Simulation summary

At the PET-OMat-S (machine-learned potential) level, NbAlCo2 intermetallic in #38 shows a heat of formation of -0.23 eV/atom.

According to DFT-PBEsol, MnCo5 intermetallic in #65 has a heat of formation of 0.07 eV/atom.